NbTaC2 (P3, #143)
functional: DFT (PBEsol)
density of states N(E) averaged over approximately E_F ± 0.4 eV: 0.536 states/eV per atom

Al2IrLi (Fm-3m, #225), neutral Ir vacancy (VIr), calculated in a cell of 32 atoms
functional: DFT (PBEsol)
density of states N(E) averaged over approximately E_F ± 0.4 eV: 0.346 states/eV per atom

InAlNSb (R3m), neutral In vacancy, 28-atom cell
functional: DFT-LDA
density of states N(E) averaged over approximately E_F ± 0.4 eV: 0.203 states/eV per atom

GaInTe2 (P4/mmm, #123)
functional: DFT (PBEsol)
density of states N(E) averaged over approximately E_F ± 0.4 eV: 0.409 states/eV per atom